Simulation summary

## gaseous CoCl2(OH), name: dichloro(hydroxo)cobalt
binary-encounter-Bethe (BEB) theory on Hartree-Fock orbitals with an ωB97M-V threshold results
remark: not checked against measurements; Hartree-Fock's electronic state may differ from DFT's
electron-impact ionization rate coefficient (Maxwellian electrons, kT = 2 eV): 1.1e-16 m³/s
electron-impact ionization rate coefficient (Maxwellian electrons, kT = 3 eV): 1.3e-15 m³/s
electron-impact ionization rate coefficient (Maxwellian electrons, kT = 5 eV): 1e-14 m³/s
electron-impact ionization rate coefficient (Maxwellian electrons, kT = 10 eV): 6.2e-14 m³/s